Simulation summary

Compound & Space group & System & Functional & Remark & Result \\
\hline
gas-phase reaction RuO4 + SiH3OH → RuO3(OSiH3)(OH) & - & second reactant: a molecular model of a lone silanol, in its smallest model; surface modeled: silica & ωB97X-D3(BJ) & - & Hirshfeld charge of Ru in the first reactant 1.07 e; H–O interatomic distance for the bond undergoing reaction in the second reactant 0.96 Å; MBO of the reacting H–O bond in reactant 2 0.94 \\
zinc-blende InP & F-43m & Ir on In's site & r2SCAN+rVV10 with HSE06 band edges & such peaks were too low in GaN & luminescence peak if a centre of charge 0 captures a hole radiatively 0.58 eV \\